{"compound": "NbS", "space_group": "P-6m2", "system": "+2.25% biaxial strain in the (0001) plane, other dimensions held", "method": "PBEsol+DMFT", "largest lasting moment of a d shell in the paramagnet [μB]": 0.127, "largest instantaneous moment of a d shell [μB]": 1.727, "mass enhancement of the quasiparticles": 1.133}
{"compound": "D022 vanadium trialuminide", "system": "(110) in-plane biaxial strain of +2%, no out-of-plane cell relaxation", "method": "PBEsol+DMFT", "largest lasting moment of a d shell in the paramagnet [μB]": 0.197, "largest instantaneous moment of a d shell [μB]": 1.867, "mass enhancement of the quasiparticles": 1.283}
{"compound": "Sr₂Ti₂O₅", "space_group": "P4/mmm", "method": "PBEsol+DMFT", "largest lasting moment of a d shell in the paramagnet [μB]": 0.185, "largest instantaneous moment of a d shell [μB]": 1.314, "mass enhancement of the quasiparticles": 1.308}
{"compound": "L12 Ni₃In", "system": "shear strain of +4.5% between the [001] and [110] directions", "method": "PBEsol+DMFT", "largest lasting moment of a d shell in the paramagnet [μB]": 0.197, "largest instantaneous moment of a d shell [μB]": 1.000, "mass enhancement of the quasiparticles": 1.888}